Simulation summary

Calculations on a surface Zn atom (bonded to 4 O; 2.6 Å below the adsorbate-free surface's top heavy atom) beside intact adsorbed HF on amorphous InGaZnO4 with 6.9 OH groups/nm² (coverage 0.86 per nm²) with HSE06 ΔSCF on r2SCAN+rVV10 geometries (remark: its lab check passed, but had no case like this; one small patch, and a learned potential made the glass; the surface is metastable, as it has a lower form; its calibration, in a metal, may not carry over; at best metastable, as a reacted form is lower; a bond of the surface opens) yield a core-level Zn 2p3/2 binding energy (from the vacuum level of the adsorbate-free surface, calibrated to one measured line) of 1026.16 eV. Calculations on an O atom (bonded to 2 Ga and 1 Zn; 4.00 Å from the defect) at an O vacancy (charge +2; the missing O was bonded to 2 In and 2 Zn; nearest metals Zn at 2.1 Å, In at 2.3 Å, In at 2.3 Å, Zn at 2.4 Å and Zn at 3.5 Å) in amorphous In-Ga-Zn oxide (In:Ga:Zn = 2:1:3) with r2SCAN (remark: not checked against measurements; a learned potential made the glass; without the cell's charged background, about 0.2 eV higher per unit of positive charge; with the core hole its sign may differ) yield an initial-state O 1s binding-energy shift (relative to its element's mean in the defect-free film) of 0.57 eV and an initial-state O 1s binding-energy shift (relative to the same atom without the defect) of 0.02 eV. Calculations on a hydroxyl's O at interstitial H (charge -1; with two electrons trapped on metals) in non-crystalline In–Ga–Zn oxide with [In]:[Ga]:[Zn] = 1:1:2 with LAK ΔSCF on r2SCAN geometries (remark: a learned potential made the glass; most sites may ionize in a larger cell; some sites aren't minima in HSE06; most sites include a lasting rearrangement of the glass; most sites are probably less stable than at charge +1) yield a scatter (1σ) of the core-level O 1s binding-energy shift (over 33 sites) of 0.45 eV. Calculations on C on O's site next to a vacancy of O in monoclinic HfO2 (P21/c) (on the O site with 4 Hf neighbours at a mean 2.20 Å and the O site with 3 Hf neighbours at a mean 2.08 Å, net spin 1 μB at charge +1 and 0 μB at charge 0) with DD-r2SCAN (remark: one charge is never the lowest (negative U); the host also self-traps holes; from an extrapolated curve; such barriers missed their lab check, and real ones can be far lower) yield a classical capture barrier from the configuration-coordinate curves (hole capture at charge 0) of 0.96 eV. Calculations on the intermediate in the aqueous cleavage of the Si-O bond of Si(OH)3-OB(OH)2 (a cluster model of borosilicate glass) by H2PO4⁻ (3 further explicit waters, etchant at 1 mol/L, associative path; at this point: adduct) with ωB97M-V/SMD//B3LYP-D4 yield a Si-O Wiberg bond order (bond to the leaving group) of 0.55, an intrinsic atomic orbital charge on the central Si of 1.88 e and an intrinsic atomic orbital charge on the leaving O of -0.89 e. Calculations on gaseous SnCl4(PMe3) (name: tetrachloro(trimethylphosphine)tin) with binary-encounter-Bethe (BEB) theory on Hartree-Fock orbitals with an ωB97M-V threshold (remark: this method missed its lab check) yield a peak total electron-impact ionization cross section of 26.8 Å². Calculations on an isolated In adatom on the clean (001) surface of tetragonal β-Mo2N-type W2N with RPBE (remark: the same calculation in r2SCAN+rVV10 missed its lab check on barriers; the surface is metastable, as it has a lower form) yield a hopping diffusion barrier in the easiest direction of 0.570 eV. Calculations on migration of the C interstitial in NiSi (Pnma, orthorhombic) (at the highest saddle for diffusion along [100], C next to 2 Ni and 4 Si) with r2SCAN yield a vibrational energy ħω of C in the fixed host (lower of two modes across the path) of 79 meV and a vibrational energy ħω of C in the fixed host (higher of two modes across the path) of 101 meV. With HSE06 on r2SCAN+rVV10 geometries, we obtain for Gd-substituted Pbca HfO2 (antipolar orthorhombic), Gd/(all cations) = 6.25%, compensating O vacancy site fraction = 1.56% (clamped to the polar phase's (111) plane at +1% biaxial strain, in its own lowest orientation, one quasi-random Hf30Gd2O63 cell) (remark: not checked against measurements; 4f levels left out) a calculated band gap (counting any defect levels) of 5.62 eV. With HSE06, we obtain for a Ru(Ge) center in diamond-cubic Ge (at the measured lattice, charge -1, spin 1/2, about C3v symmetry, nucleus: Ge with 4 Ge at 2.44 to 2.45 Å, 8.08 Å from the atom with the most spin, mean of 3 alike) (remark: sensitive to the k-mesh; the isotropic part lacks core polarization) a principal ⁷³Ge hyperfine value (smallest in size) of -9.31 MHz, a principal ⁷³Ge hyperfine value (middle in size) of -9.58 MHz and a principal ⁷³Ge hyperfine value (largest in size) of -10.2 MHz. With binary-encounter-Bethe (BEB) theory on G0W0 levels//ωB97X-D3(BJ), we obtain for gaseous SnMe2 (name: dimethyltin) (remark: not checked against measurements) an electron energy at the peak of the ionization cross section of 60 eV. Calculations on an NbOI2-type monolayer of NbOBr2 (at +2% strain along the metal-oxygen chain axis with the other axis held, in a form with no polar shift, on the polar form's lattice) with HSE06 on r2SCAN+rVV10 geometries (remark: not checked against measurements) yield an energy relative to the polar form of 230.76 meV per 8-atom cell. Calculations on near-interface Zn_Si in an a-SiO2/a-InGaZnO4 stack (0.5 Å into the amorphous SiO2 from interface 2, at a site bonded to 4 O) with HISS (remark: one site in one model; includes a wider rearrangement of the stack; not converged with the cell's size; the same calculation in HSE06 missed its lab check) yield a transition level above valence band of amorphous InGaZnO4 (-1/-2) of 2.01 eV. Calculations on an O atom (bonded to 3 Ga at 1.87 to 2.02 Å) in amorphous Ga2O3 (defect-free, quenched sample 5) with r2SCAN (remark: such values missed their lab check; a learned potential made the glass; the sign means little, as η is near 1) yield a quadrupole coupling C_Q of ¹⁷O of -3.01 MHz and a field-gradient asymmetry η of 0.95. Calculations on the oxidation of the Si–H bond in the silicon cluster model Si(SiH3)(OH)2–H by aqueous H2SO5 (3 further explicit waters, etchant at 1 mol/L, its parts already together, an alternative to the lowest path found, one-step oxidation) with ωB97M-V/SMD//B3LYP-D4 (remark: this method missed its lab check; probably too high, as this functional overestimates saddles with a long O-O bond) yield a Gibbs energy barrier at 25 °C (largest rise from the reactants or any minimum reached first) of 129.2 kJ/mol. Calculations on a C atom (bonded to 3 H and Si; one of 3 alike) of intact adsorbed SiMe3Cl on clean anatase TiO2(101) (coverage 0.86 per nm²) with PBEsol ΔSCF on r2SCAN+rVV10 geometries (remark: not checked against measurements; at best metastable, as a reacted form is lower) yield a core-level C 1s binding-energy shift (relative to C bonded to 3 H and Si in gaseous SiMe3Cl) of -0.12 eV. Calculations on CoCl on Co/Si-terminated CoSi(100) in the presence of preadsorbed N(CH3)2 (3.4 × 10¹⁴ cm⁻²) (1.17 nm² cell) with RPBE//rev-vdW-DF2 (remark: the same calculation in rev-vdW-DF2 missed its lab check on clean surfaces) yield a formation energy (against Co(s), HCl(g) and H2(g)) of -0.68 eV and a change in adsorption energy from the clean surface (positive if weaker) of -0.09 eV. Calculations on gaseous CrCp(CO)2(NO) (name: dicarbonyl(cyclopentadienyl)(nitrosyl)chromium) with ωB97M-V without VV10//ωB97X-D3(BJ) yield a dipole moment of 2.93 D. Calculations on the gas-phase ion-pair formation e⁻ + ZrF2(NMe2)2 → ZrF2(NMe2)⁻ + NMe2⁺ (rearranged) + e⁻ with B2GP-PLYP-D3(BJ)//ωB97X-D3(BJ) (remark: not checked against measurements) yield a thermochemical threshold energy at 0 K of 8.97 eV. Calculations on an O atom (neighbours Ga at 1.84 Å (which has 5 O), Ga at 1.85 Å (4 O), Ga at 1.86 Å (4 O)) in amorphous gallium zinc oxide with an atomic Ga:Zn ratio of 2:1 (defect-free, quenched sample 3, 1 eV broadening, energy scale calibrated to ZnO's measured peak) with LAK with a full core hole on r2SCAN geometries (remark: not checked against measurements; a learned potential made the glass) yield a peak cross-section of the O K-edge absorption (1st of 3 peaks) of 1.37 Mb, a peak cross-section of the O K-edge absorption (2nd of 3 peaks) of 1.09 Mb and a peak cross-section of the O K-edge absorption (3rd of 3 peaks) of 0.33 Mb. With ωB97M-V/SMD//B3LYP-D4, we obtain for TS1 for Si–O cleavage by H3PO4 in the SiO2 cluster model Si(OH)2F-OSi(OH)3 in aqueous solution (2 further explicit waters, etchant at 1 mol/L, associative path; at this point: Si-O forms) a Si-O Wiberg bond order (bond to the leaving group) of 0.70, an intrinsic atomic orbital charge on the central Si of 1.97 e, an intrinsic atomic orbital charge on the leaving O of -1.02 e and a Si-O Wiberg bond order (forming bond) of 0.25. With r2SCAN, we obtain for the N(O)-Al(Y) complex in cubic Y2O3 (charge 0, C1 symmetry, local vibrational mode: the 2nd highest of 2, mainly a stretch of O-Al) (remark: its lab check passed, but had no case like this; may lie within the host's longitudinal optical band) a harmonic wavenumber of 638 cm-1. With r2SCAN, we obtain for Pd migration by the vacancy mechanism in ZrSi2 (Cmcm) (on Si's site, paired with a vacancy of Si, axes c < a < b) (remark: this method missed its lab check) an activation energy of diffusion at a fixed vacancy concentration of 1.68 eV. Calculations on an O atom (neighbours Zn at 1.94 Å (which has 4 O), Zn at 1.98 Å (4 O), Zn at 2.01 Å (4 O), Zn at 2.17 Å (5 O); 2.06 Å from the defect) at an O vacancy (charge +2; the missing O was bonded to 4 Zn; nearest metals Zn at 1.9 Å, Zn at 2.0 Å, Zn at 2.2 Å, Zn at 2.5 Å and Zn at 3.4 Å) in amorphous In-Ga-Zn oxide (In:Ga:Zn = 1:1:4) (1 eV broadening, energy scale calibrated to ZnO's measured peak) with r2SCAN with a full core hole (remark: such values missed their lab check; a learned potential made the glass; includes a lasting rearrangement of the glass) yield an onset of the O K-edge absorption (where the cross-section reaches 0.25 Mb) of 531.51 eV, a centroid of the O K-edge absorption (over 528 to 548 eV) of 538.66 eV, a peak energy of the O K-edge absorption (1st of 2 peaks) of 535.3 eV and a peak energy of the O K-edge absorption (2nd of 2 peaks) of 543.7 eV. Calculations on Co at the Mo(110)/TaN(0001) coincidence interface with N-terminated WC-type TaN (one solute atom per 1.05 nm², matched at 15:14 surface cells, rotated by 0.4°, TaN strained by 1.4% and -0.7%) with PBEsol (remark: the same calculation in r2SCAN missed its lab check; an idealized interface, with no sites tried inside the TaN; the fracture surfaces are metastable) yield a Rice-Wang change in the work of separation per solute atom (negative if embrittling) (solute on the TaN fracture surface) of -0.42 eV. Calculations on the etch step (*C)2(*CF)CF + HF(g) → (*C)(*CF)CF2 + *CH (HF breaking the C-C back bond) on diamond(100)-(2×1) with 1 F per dimer carbon (2 per dimer) (1.01 nm² cell) with HSE06-D3(BJ)//r2SCAN+rVV10 with a CCSD(T) cluster correction (remark: r2SCAN+rVV10 missed its lab check on barriers) yield an activation barrier (from the adsorbed state) of 7.56 eV, a transition-state energy (relative to the separated reactants) of 7.50 eV, a reverse barrier of 2.55 eV and an overall barrier (largest rise from any state to a later one) of 7.56 eV. Calculations on rocksalt-structured GaN with 8.33% of its cation sites taken by Mg and 8.33% by Ge (stress-free, one quasi-random Ga40Mg4Ge4N48 cell) with r2SCAN+rVV10 yield a mean Bader charge of Ga of 1.75 e, a mean Bader charge of Ge of 2.12 e, a mean Bader charge of Mg of 1.73 e and a mean Bader charge of N of -1.78 e. With HISS, we obtain for F on O's site in amorphous Ga-Zn oxide (Ga:Zn = 5:1) (at an O site originally bonded to Ga at 1.84 Å, Ga at 1.88 Å, Ga at 1.90 Å) (remark: a learned potential made the glass; not checked against measurements; one site in one model) a Fermi level, counted upwards from the conduction band minimum, at which the ion takes two electrons and parts into a neutral O vacancy and a distant ion (charge +1) of -0.11 eV. With PBEsol on rescaled r2SCAN geometries, we obtain for B trapped at a vacancy in Hf (P63/mmc, hexagonal) (B next to 6 Hf) (remark: not checked against measurements; a site further from the vacancy may bind it more) a binding energy of interstitial B to the vacancy (positive if they attract, without zero-point energy) of -0.05 eV and a binding energy of interstitial B to the vacancy (positive if they attract, with zero-point energy from r2SCAN) of -0.05 eV. Calculations on a single Ti adatom on bare TiN(111), ending in Ti with rev-vdW-DF2 (remark: the same calculation in r2SCAN+rVV10 missed its lab check on barriers; the search for paths was incomplete) yield a hopping diffusion barrier in the easiest direction of 0.098 eV. Calculations on F trapped at a vacancy in Pd (Fm-3m) (F next to 12 Pd, including the vacancy's formation, F taken from F2 gas) with r2SCAN+rVV10 on rescaled r2SCAN geometries (remark: not checked against measurements; run without spin, though r2SCAN would give the crystal moments) yield a solution energy (without zero-point energy) of -0.14 eV and a solution energy (with zero-point energy from r2SCAN) of -0.16 eV. Calculations on a loss peak (mostly the scissor of OH2 bonded to Y) in the infrared difference spectrum (after less before, reacting groups only, field normal to the surface, 20 cm-1 line width) of the step Y-O-H* + HfCl4 → Y-O-HfCl3* + HCl (earlier: YCp3 binds at O-H and loses Cp as CpH, then H2O replaces the grafted group's Cp with OH, releasing CpH (twice)) on α-cristobalite SiO2(101) surface with 4.9 single silanol groups per nm² (1.6 nm² cell) with r2SCAN+rVV10 (remark: such values missed their lab check in r2SCAN+rVV10; one OH had gained or lost an atom beforehand, which the equation doesn't show; noisy force constants; the product may have lower forms) yield a harmonic wavenumber of 1585 cm-1.